DFT results

| Crystal | Symmetry | Case | Functional | Result |
|---|---|---|---|---|
| trigonal Sc3As2Bi | P-3m1, No. 164 | - | GGA-PBEsol | C33 120.8 GPa; C44 60.48 GPa; Poisson's ratio νH in the Hill approximation 0.288; polycrystalline longitudinal sound velocity 4.666 km/s; polycrystalline shear wave velocity 2.548 km/s; Debye temperature from elastic constants 303.1 K |
| tetragonal Ta3C2 (tantalum carbide) | P4/mbm, No. 127 | - | GGA-PBEsol | C33 494.3 GPa; C44 156.7 GPa; highest Gamma-point phonon wavenumber of the calculated cell 564.0 cm^-1; Poisson's ratio νH in the Hill approximation 0.280; polycrystalline longitudinal sound velocity 5.684 km/s; polycrystalline shear wave velocity 3.144 km/s |
| hexagonal NbIrGa intermetallic | P-62m, No. 189 | - | GGA-PBEsol | C33 363.1 GPa; C44 96.45 GPa; Poisson's ratio νH in the Hill approximation 0.303; polycrystalline longitudinal sound velocity 5.377 km/s; polycrystalline shear wave velocity 2.857 km/s; Debye temperature from elastic constants 383.5 K |
| tetragonal Hf3Sc2Zn intermetallic | P4/mmm, No. 123 | - | GGA-PBEsol | C33 123.3 GPa; C44 59.77 GPa; Poisson's ratio νH in the Hill approximation 0.298; polycrystalline longitudinal sound velocity 3.954 km/s; polycrystalline shear wave velocity 2.119 km/s; Debye temperature from elastic constants 257.4 K |
| CoSiN2 | P63/mmc | - | vdW-DF2 | C33 565.9 GPa; C44 95.17 GPa; Poisson's ratio νH in the Hill approximation 0.272; polycrystalline longitudinal sound velocity 7.972 km/s; polycrystalline shear wave velocity 4.464 km/s; Debye temperature from elastic constants 675.8 K |
| otavite (CdCO3) | R-3c | at 6 GPa | r²SCAN | C33 124.6 GPa; C44 44.80 GPa; Poisson's ratio νH in the Hill approximation 0.368; polycrystalline longitudinal sound velocity 5.976 km/s; polycrystalline shear wave velocity 2.730 km/s; Debye temperature from elastic constants 412.2 K |
| trigonal Ga3AlP2Sb2 | P3m1, No. 156 | - | GGA-PBEsol | C33 144.3 GPa; C44 28.75 GPa; Poisson's ratio νH in the Hill approximation 0.265; Vickers hardness HV from an empirical formula 5.286 GPa; polycrystalline longitudinal sound velocity 4.866 km/s; polycrystalline shear wave velocity 2.751 km/s |
| tetragonal Cs2GeCl5Br | I4mm, No. 107 | - | GGA-PBEsol | C33 16.21 GPa; C44 7.32 GPa; Poisson's ratio νH in the Hill approximation 0.267; polycrystalline longitudinal sound velocity 2.311 km/s; polycrystalline shear wave velocity 1.303 km/s; Debye temperature from elastic constants 138.3 K |
| tetragonal Sc6PdAuIn4 intermetallic | I4/mmm, No. 139 | - | GGA-PBEsol | C33 90.78 GPa; C44 55.89 GPa; Poisson's ratio νH in the Hill approximation 0.336; polycrystalline longitudinal sound velocity 4.238 km/s; polycrystalline shear wave velocity 2.107 km/s; Debye temperature from elastic constants 257.0 K |
| trigonal In2AlP2As | P-3m1, No. 164 | - | GGA-PBEsol | C33 124.3 GPa; C44 47.05 GPa; Poisson's ratio νH in the Hill approximation 0.314; polycrystalline longitudinal sound velocity 4.926 km/s; polycrystalline shear wave velocity 2.566 km/s; Debye temperature from elastic constants 317.2 K |
| trigonal LiCaYF6 (lithium calcium yttrium fluoride) | P3, No. 143 | - | r²SCAN | C33 173.1 GPa; C44 61.01 GPa; Poisson's ratio νH in the Hill approximation 0.282; polycrystalline longitudinal sound velocity 5.992 km/s; polycrystalline shear wave velocity 3.303 km/s; Debye temperature from elastic constants 487.2 K |
| tetragonal Hf4PbSiAs6 | I-42m, No. 121 | - | r²SCAN | C33 219.5 GPa; C44 19.40 GPa; Poisson's ratio νH in the Hill approximation 0.332; polycrystalline longitudinal sound velocity 4.155 km/s; polycrystalline shear wave velocity 2.082 km/s; Debye temperature from elastic constants 258.2 K |
| hexagonal Nb3C2As | P63/mmc, No. 194 | - | GGA-PBEsol | C33 388.3 GPa; C44 172.3 GPa; Poisson's ratio νH in the Hill approximation 0.265; polycrystalline longitudinal sound velocity 7.179 km/s; polycrystalline shear wave velocity 4.062 km/s; Debye temperature from elastic constants 572.7 K |
| CsCdSb | P4/nmm | - | GGA-PBEsol | C33 25.40 GPa; C44 6.46 GPa; Poisson's ratio νH in the Hill approximation 0.267; polycrystalline longitudinal sound velocity 2.385 km/s; polycrystalline shear wave velocity 1.345 km/s; Debye temperature from elastic constants 135.8 K |
| trigonal LaAu2ZnGa2 intermetallic | P-3m1, No. 164 | - | GGA-PBEsol | C33 119.8 GPa; C44 26.94 GPa; directionally averaged bare plasma frequency 4.966 eV; unscreened plasma energy in the basal plane 5.369 eV; c-axis Drude plasma frequency 4.042 eV; (ρλ)_avg over directions 13.07 10⁻¹⁶ Ω m² |
| Ti2Cu3Ga | P4/mmm | - | GGA-PBEsol | C33 166.8 GPa; C44 53.18 GPa; maximum spin magnetic moment on a single atom 0.266 μB; Poisson's ratio νH in the Hill approximation 0.403 |